Crystal & System & Theory & Remark & Result \\
\hline
melt-quenched amorphous Hf16.67Si16.67O66.67 & S atom occupying an O site (S_{O}), site-averaged & HSE & this method missed its lab check; a learned potential made the glass; only 3 of 6 sites gave a value & vertical level above valence band (charge +2 to +1) 5.35 eV; vertical level below conduction band (charge +2 to +1) 0.54 eV \\
melt-quenched amorphous Mg14.29Al28.57O57.14 & H at an interstitial site (H_{i}), site-averaged & HSE & this method missed its lab check; a learned potential made the glass; only 1 of 6 sites gave a value & vertical level above valence band (charge 0 to -1) 5.06 eV; vertical level below conduction band (charge 0 to -1) 0.28 eV \\
melt-quenched amorphous Zr33.33O66.67 & O vacancy (V_{O}), site-averaged & HSE & this method missed its lab check; a learned potential made the glass; only 3 of 12 sites gave a value & vertical level above valence band (charge +2 to +1) 5.07 eV; vertical level below conduction band (charge +2 to +1) 0.19 eV \\
melt-quenched amorphous Al42.86O42.86N14.29 & O on the N site (O_{N}), site-averaged & HSE & this method missed its lab check in oxides; a learned potential made the glass; only 3 of 6 sites gave a value & vertical level above valence band (charge 0 to +1) 2.26 eV; vertical level below conduction band (charge 0 to +1) 2.19 eV \\